Computed values

Calculations on the reaction CH* → C* + H* on Pt(111) with rev-vdW-DF2 (remark: not checked against measurements) yield a reaction energy with each species adsorbed separately of 0.46 eV.

With CCSD(T)//ωB97X-D3(BJ), we obtain for dissociative electron capture by gaseous ZrCl(NH₂)₃ to form the ZrCl(NH₂)₂⁻ anion and neutral NH₂ (remark: not checked against measurements) a thermochemical threshold Eth(0 K) of 3.63 eV.

Calculations on Ba-doped polar orthorhombic HfO₂ (Pca2₁) with Ba on 3.12% of cation sites and charge-compensating vacancies on 1.56% of O sites (film constrained in plane to the (001) net of the polar phase, biaxially strained by -3%, own lowest-energy orientation, alloy modeled by one Hf₃₁BaO₆₃ SQS) with r²SCAN+rVV10 yield an average volume per cation of 32.91 Å3 and a mean in-plane stress (tensile positive) of -4.8 GPa.

Calculations on NO on β-Mo₂N(001) with both Mo and N atoms in the terminating layer with r²SCAN+rVV10//rev-vdW-DF2 (remark: the same calculation in rev-vdW-DF2 missed its lab check) yield an adsorption energy ΔE_ads (exothermic negative) of -3.85 eV and a formation energy relative to NH₃(g), H₂O(g) and H₂(g) of 0.60 eV.

With r²SCAN-D4/SMD//B3LYP-D4 with no outer waters and a literature proton hydration energy, we obtain for the aqueous equilibrium [La(NH3)(H2O)7]³⁺ + H2O ⇌ [La(NH3)(OH)(H2O)7]²⁺ + H⁺ (remark: the same calculation in ωB97M-V/SMD missed its lab check; the method's mean absolute error on like measurements is 4.0 log units) an ionisation constant pKa at 25 °C of 11.1.

With PBEsol on r²SCAN geometries, we obtain for the point defect Pd_Al in Al₃Ti [I4/mmm] (lowest-energy inequivalent site) (remark: not checked against measurements) a defect formation energy of dissolved Pd, chemical potentials fixed by bulk Pd and bulk Al of -0.25 eV.

Calculations on the point defect Hf_Al in cubic AlSb with HSE06 (remark: spin-orbit coupling matters here, and is left out; less sure for a partly filled d or f shell; this method missed its lab check) yield a (+1/0) donor level above the valence band of 1.06 eV, a (+1/0) donor level below the conduction band of 0.69 eV, a (0/−1) acceptor level above the valence band of 1.60 eV and a (0/−1) acceptor level below the conduction band of 0.16 eV.

Calculations on O vacancy near the amorphous Al₂O₃/amorphous InGa₃Zn₂O₈ interface (1.3 Å into the amorphous Al2O3 from interface 2, total charge 0, reaction: the O vacancy + H2 → 2 H on its cations) with HISS + transition-state theory with a kT/h prefactor (remark: one path at one site in one model; not checked against measurements) yield a log10 of the zero-point-energy-corrected forward reaction frequency in Hz (s⁻¹) at 125 °C of 9.3, a log10 of the zero-point-energy-corrected forward reaction frequency in Hz (s⁻¹) at 400 °C of 11.0, a log10(k_reverse [s⁻¹]) at 125 °C, incl. ZPE of -11.4 and a log10(k_reverse [s⁻¹]) at 400 °C, incl. ZPE of -1.3.

With r2SCAN, we obtain for H impurity at the Σ5 (210)[001] symmetric tilt grain boundary in face-centered cubic Ir (solute coverage of one atom per 0.83 nm²) (remark: only its sign was checked against measurements; the fracture surfaces are metastable) a Rice-Wang change in work of separation per solute atom, solute at its most stable site on either fracture surface (negative if embrittling) of -0.95 eV and a Δ(2γ_int), solute at its most stable site on either fracture surface of -0.18 J/m^2.

Calculations on interstitial H in hexagonal La2O3 [P-3m1] (net spin 1 μB at charge 0 and 0 μB at charge -1, in a metastable form at charge 0) with HSE06 (remark: one charge is never the lowest (negative U)) yield a mass-weighted atomic displacement between the relaxed 0 and -1 charge states of 3.40 amu^½ Å and a maximum ionic displacement between the 0 and -1 charge states of 0.09 angstrom.

With PBE0-D3(BJ)//ωB97X-D3(BJ), we obtain for the gas-phase EI fragmentation pathway SeO(OH)₂ + e⁻ → [SeO(OH)]⁺ + OH + 2e⁻ (remark: not checked against measurements) a thermochemical threshold Eth(0 K) of 11.89 eV.

Calculations on an In atom (with a share of the trapped electrons; neighbours O at 2.23, 2.26, 2.33 and 2.43 Å; nearest metal Zn at 2.97 Å; 3.5 Å from the defect) at interstitial H (charge -1; as a hydroxyl; nearest metals Zn at 2.5 Å, Zn at 2.6 Å, In at 2.7 Å, Ga at 3.0 Å and Zn at 3.0 Å) in amorphous phase of In-Ga-Zn-O with 1:3:6 cation stoichiometry with LAK on r²SCAN geometries (remark: such values missed their lab check, which had only other elements; a learned potential made the glass; it may ionize in a larger cell; metals trap two of the electrons, and in HSE06 such forms are almost never as stable as charge +1; includes a lasting rearrangement of the glass) yield a ¹¹⁵In quadrupolar coupling constant C_Q of -250 MHz and an EFG asymmetry parameter η of 0.47.